According to PBEsol+DMFT, a hexagonal SrPdSb(11-20) slab in P-6m2 (t_film = 9.1 Å) has a largest lasting moment of a d shell in the paramagnet of 0.030 μB, a largest instantaneous moment of a d shell of 0.587 μB and a mass enhancement of the quasiparticles of 1.005.